DFT results

## orthorhombic Ca1 In4 Rh1 (Pmma, orthorhombic)
r2SCAN + SOC results
remark: The undoped crystal's own electrons and holes change the coefficient by 10 μV/K or more up to 10²⁰ per cm³ at 300 K, up to 10²¹ at 600 K and up to 10²¹ at 900 K, and the second set's often at heavier doping and lower temperature too. Those values hang on the overlap, and on giving electrons and holes the same relaxation time. HSE06 gives these bands no gap
Seebeck coefficient S of the undoped material at 300 K: 1 μV K⁻¹
Seebeck coefficient S of the undoped material at 600 K: 3 μV K⁻¹
Seebeck coefficient S of the undoped material at 900 K: 6 μV K⁻¹

## tetragonal Mn1 Nb1 Pt2 (P4/mmm, tetragonal)
DFT (r2SCAN) results
main component V<sub>zz</sub> of the EFG tensor at Pt: -2.06 ×10²¹ V/m²
η of the EFG at Pt: 0.05